r2SCAN predicts that Mg2YSi2 (space group I4/mmm, tetragonal) has a volume per atom of 20.1 Å3/atom.
PET-OMAD-S (machine-learned potential) predicts that SrAu2Te2 (space group I4/mmm, tetragonal) has a VRH shear modulus G of 17.06 GPa, a polycrystalline Young's modulus (Hill) of 46.50 GPa, a c11 of 87.01 GPa, a c12 of 33.36 GPa, a c13 of 44.65 GPa and a c33 of 90.76 GPa.